AgAuInAlS2Se2 [C2]; r2SCANh (remark: doubtful: the cell and its end members may not have kept one structure); energy of mixing from Au2InAlS2Se2 and Ag2InAlS2Se2 in the C2 structure: 10.22 meV/atom